{"formula": "PdCu4", "sg": "No. 87", "xc": "PBEsol", "density of states within about 0.4 eV of the Fermi level [states/eV per atom]": 0.334}
{"formula": "CsNaZnS2", "case": "(001)-oriented slab, about 8 Å thick (on the ordered crystal's own axes), with O for the outermost S", "xc": "HSE06", "electron affinity [eV]": 1.3}